| compound | symmetry | case | theory | remark | result |
|---|---|---|---|---|---|
| alpha-aluminum(III) oxide | R-3c | complex formed by Ge on the Al site and Mg on the Al site, lowest formation energy configuration for each q | HSE | the pair may not be bound; not checked against measurements | change in formation energy at a hydrostatic volume change of -1.5% (charge -2, Fermi level at the valence band top) 421 meV; change in formation energy at a hydrostatic volume change of +1.5% (charge -2, Fermi level at the valence band top) -418 meV; change in formation energy at -2% biaxial strain in the (001) plane (charge -2, Fermi level at the valence band top) 950 meV; change in formation energy at +2% biaxial strain in the (001) plane (charge -2, Fermi level at the valence band top) -1384 meV; change in formation energy at -1% strain under uniaxial stress along [100] in the most favourable orientation (charge -2, Fermi level at the valence band top) 144 meV; change in formation energy at +1% strain under uniaxial stress along [100] in the most favourable orientation (charge -2, Fermi level at the valence band top) -274 meV |
| HfO2 | Pca21 | La on Hf's site next to Y on Hf's site, in its lowest form at each charge | HSE | not checked against measurements | change in formation energy at a hydrostatic volume change of -1.5% (charge 0) 425 meV; change in formation energy at a hydrostatic volume change of +1.5% (charge 0) -417 meV; change in formation energy at -2% biaxial strain in the (001) plane (charge 0) 684 meV; change in formation energy at +2% biaxial strain in the (001) plane (charge 0) -649 meV; change in formation energy at -1% strain under uniaxial stress along [100] (charge 0) 108 meV; change in formation energy at +1% strain under uniaxial stress along [100] (charge 0) -108 meV |